Computed values

At the PBEsol level, tetragonal NbCo$_3$ (space group I4/mmm, tetragonal) (pressure: 1.5 GPa) shows a cell length a of 3.588 Å, a c of 7.225 Å, a ρ of 9.631 g cm⁻³, a ⟨d$_{NN}$⟩ of 2.537 Å, a shortest Nb nearest-neighbour distance of 2.537 Å and a distance from niobium to the furthest atom in its first coordination sphere of 2.546 Å.